Simulation summary

Formula & Space group & Case & Method & Remark & Result \\
\hline
metal-ferroelectric-metal stack of (111)-oriented Pca2_1 Hf$_{0.5}$Zr$_{0.5}$O$_2$ and V-terminated VN(111) at zero bias & - & cation-ordered monodomain film of 6 cation layers, rocksalt VN electrodes strained to the film lattice, sharp interfaces, P relative to cubic fluorite & r2SCAN+rVV10 & the same calculation in HSE06 missed its lab check; the electrode is strained by up to 6.9%; an electrode reconstructed & electron barrier height for polarization directed away from the interface 1.07 eV; E$_C$ − E$_F$ at the interface that the polarisation points towards 0.97 eV; hole Schottky barrier height with polarization pointing away from the interface 3.54 eV; hole Schottky barrier height with polarization pointing toward the interface 3.64 eV \\
gaseous IrF5⁻ & - & doublet, anion of: iridium pentafluoride & ωB97X-D3(BJ) & - & net Hirshfeld charge on the Ir atom 0.54 e; least positive Hirshfeld charge at a single F center -0.32 e; most positive stockholder (Hirshfeld) charge of any F atom -0.25 e; Hirshfeld spin density on Ir 0.76; lowest Hirshfeld spin population on a single F atom -0.01; most positive spin population of an individual fluorine atom from Hirshfeld analysis 0.06 \\
F occupying the oxygen site in a-InGaZnO$_4$ & - & O site with Ga–O = 1.89 Å, Zn–O = 2.07, 2.15 Å and In–O = 2.13 Å before defect formation & HISS & a learned potential made the glass; not checked against measurements; one site in one model; includes a lasting rearrangement of the glass & (1+/1−) charge transition level below the CBM -0.25 eV \\
wurtzite gallium nitride & P6$_3$mc & substitutional ruthenium on the gallium site, spin magnetic moments of 1 and 0 μB in charge states +2 and +1, respectively & DD-r2SCAN & such barriers missed their lab check, and real ones can be far lower & classical hole capture barrier at charge +1 from the configuration coordinate diagram 0.03 eV; activation barrier for capture of a hole at charge +1, Marcus model 0.03 eV \\
loss of one H atom from adsorbed BH$_3$ to the Mo(110) surface, leaving BH$_2$* and H*, at a bromine precoverage of 6.2 atoms per nm² & - & slab cell with a surface area of 1.12 nm² & rev-vdW-DF2 & this method missed its lab check on clean surfaces' barriers & forward barrier E$_a$,fwd, referenced to the adsorbed reactant 0.15 eV; reverse E$_a$ relative to isolated adsorbed products 0.43 eV; difference in gas-referenced transition-state energy between the covered and clean surfaces (covered − clean) 0.41 eV \\
P21/m AuAl(010) with 8.1 O atoms per nm², deposited at random and annealed & - & mean of 2 samples, 160 Å² surface cell, cell with β = 92° & LAK + Boltzmann transport & the same calculation in r2SCAN missed its lab check on pure metals; a wider cell would probably scatter more & non-specularity 1 − p of electron scattering (0 if specular) 0.707; dρ/d(1/t) per surface in the thick-film limit, averaged over transport directions 14.41 μΩ cm nm; surface-scattering contribution to the resistivity–thickness product per surface, thick-film limit, current along [100] 19.07 μΩ cm nm; added resistivity times thickness per surface of a thick film (current perpendicular to [100]) 9.76 μΩ cm nm \\
gas-phase dissociative electron attachment e⁻ + SiH2Ph → SiHPh + H⁻ & - & - & CCSD(T)//ωB97X-D3(BJ) & not checked against measurements & thermochemical threshold at 0 K 2.04 eV \\
N at the coincidence interface of Cu(111) with N-terminated WC-type TaN(0001) & - & one solute atom per 0.66 nm², matched at 4:3 surface cells, rotated by 30°, TaN strained by -0.6% and -0.6% & GGA-PBEsol & not checked against measurements; an idealized interface, with no sites tried inside the TaN & segregation energy at the most stable site, relative to an interstitial site in bulk Cu (negative = favorable segregation) -0.03 eV \\
*Ir(CH$_2$CHCHCH$_2$) + *O → *Ir(CH$_2$CHCCH$_2$) + *OH on Ir(111) & - & - & r2SCAN+rVV10//rev-vdW-DF2 & the same calculation in rev-vdW-DF2 missed its lab check & E$_{TS}$ − E$_{IS}$, with the reactants adsorbed separately as the initial state 1.79 eV \\
vacuum-separated ZrO$_2$ (110) slab containing 8 cation layers and constructed from the monoclinic structure (space group P21/c) & - & with 3 adsorbed H$_2$O per face in a 39 Å² surface unit cell & r2SCAN+rVV10 & not checked against measurements; sensitive to the arrangement of H; the k-mesh can miss a band edge & electron affinity from the bulk CBM, averaged over both surfaces 2.08 eV \\
reaction CH2* → CH* + H* on Si-terminated ZrSi2(021) (axes c < a < b) & - & - & RPBE//rev-vdW-DF2 & not checked against measurements & ΔE of reaction with adsorbates at infinite separation -0.29 eV \\
ZnEt2 adsorbed on hydroxylated anatase TiO2(001), with 4.7 terminal OH per nm² & - & coverage 0.78 per nm², intact & RPA+rSE@PBEsol//r2SCAN+rVV10 & not checked against measurements; the real surface's reconstruction is left out & adsorbate binding energy E$_b$ (more negative = stronger binding) -0.80 eV \\